Simulation summary

Sr2CaLaPt (P4/mmm) was studied in DFT (r2SCAN), where its mean Bader basin volume (Sr) equals 26.9 Å³, its mean Bader basin volume (Ca) equals 61.2 Å³, its mean Bader basin volume (La) equals 45.9 Å³ and its mean Bader basin volume (Pt) equals 48.5 Å³.

Within r2SCAN+rVV10, Rb2Hg3Cl8 (C2/m) is found to have a mean Bader basin volume (Rb) of 27.4 Å³, a mean Bader basin volume (Hg) of 23.1 Å³ and a mean Bader basin volume (Cl) of 32.0 Å³.

Within DFT (r2SCAN), SrMn3P2 (C2/m) is found to have a mean Bader basin volume (Sr) of 19.8 Å³, a mean Bader basin volume (Mn) of 13.3 Å³ and a mean Bader basin volume (P) of 25.3 Å³.

Within r2SCAN+rVV10, La4Bi2AsS (Imma) is found to have a mean Bader basin volume (La) of 24.1 Å³, a mean Bader basin volume (Bi) of 44.4 Å³, a mean Bader basin volume (As) of 36.3 Å³ and a mean Bader basin volume (S) of 31.7 Å³.

Sr2PdPt3In4 (P-4m2) was studied in DFT (r2SCAN), where its mean Bader basin volume (Sr) equals 19.7 Å³, its mean Bader basin volume (Pd) equals 23.4 Å³, its mean Bader basin volume (Pt) equals 29.5 Å³ and its mean Bader basin volume (In) equals 20.7 Å³.

Sc4RuGa (P4/mmm) was studied in DFT (r2SCAN), where its mean Bader basin volume (Sc) equals 15.6 Å³, its mean Bader basin volume (Ru) equals 29.7 Å³ and its mean Bader basin volume (Ga) equals 28.7 Å³.

Within DFT (r2SCAN), YNi3Cu9 (C2/m) is found to have a mean Bader basin volume (Y) of 14.2 Å³, a mean Bader basin volume (Ni) of 12.1 Å³ and a mean Bader basin volume (Cu) of 12.5 Å³.

Within DFT (r2SCAN), Ni2Rh6Pd (C2/m) is found to have a mean Bader basin volume (Ni) of 10.6 Å³, a mean Bader basin volume (Rh) of 14.1 Å³ and a mean Bader basin volume (Pd) of 14.5 Å³.

Sr8RhAgAu2 (P2/m) was studied in DFT (r2SCAN), where its mean Bader basin volume (Sr) equals 30.3 Å³, its mean Bader basin volume (Rh) equals 62.1 Å³, its mean Bader basin volume (Ag) equals 61.0 Å³ and its mean Bader basin volume (Au) equals 61.9 Å³.

Within r2SCAN+rVV10, Cs3Pr2DyS6 (C2/m) is found to have a mean Bader basin volume (Cs) of 36.2 Å³, a mean Bader basin volume (Pr) of 20.1 Å³, a mean Bader basin volume (Dy) of 16.1 Å³ and a mean Bader basin volume (S) of 33.4 Å³.

Within r2SCAN+rVV10, WO(Se2O5)(SeO3) (Cc) is found to have a mean Bader basin volume (W) of 8.9 Å³, a mean Bader basin volume (Se) of 14.9 Å³ and a mean Bader basin volume (O) of 14.7 Å³.

Within DFT (r2SCAN), MnTiN2 (I41/amd) is found to have a mean Bader basin volume (Mn) of 8.2 Å³, a mean Bader basin volume (Ti) of 7.5 Å³ and a mean Bader basin volume (N) of 11.2 Å³.

BaGa2Si2O8 (C2/c) was studied in DFT (r2SCAN), where its mean Bader basin volume (Ba) equals 25.8 Å³, its mean Bader basin volume (Ga) equals 8.9 Å³, its mean Bader basin volume (Si) equals 2.8 Å³ and its mean Bader basin volume (O) equals 17.8 Å³.

ZrTiNi (P4/nmm) was studied in DFT (r2SCAN), where its mean Bader basin volume (Zr) equals 17.4 Å³, its mean Bader basin volume (Ti) equals 11.2 Å³ and its mean Bader basin volume (Ni) equals 23.2 Å³.

Ba6BiSe4 (Cmcm) was studied in r2SCAN+rVV10, where its mean Bader basin volume (Ba) equals 31.6 Å³, its mean Bader basin volume (Bi) equals 64.7 Å³ and its mean Bader basin volume (Se) equals 43.6 Å³.

Within DFT (r2SCAN), Sc5ZnIn4 (P4/mmm) is found to have a mean Bader basin volume (Sc) of 13.5 Å³, a mean Bader basin volume (Zn) of 24.1 Å³ and a mean Bader basin volume (In) of 31.0 Å³.